β-Ga$_2$O$_3$ (C2/m, No. 12), vanadium substituting for Ga, charge 0, spin 1, on the Ga site with 6 O at a mean 2.00 Å, about Cs symmetry, nucleus: V with 6 O at 1.95 to 2.09 Å, part of the defect and with the most spin | r2SCAN on HSE06 geometries (remark: not checked against measurements) | quadrupole coupling eQVzz/h of ⁵¹V: 7.35 MHz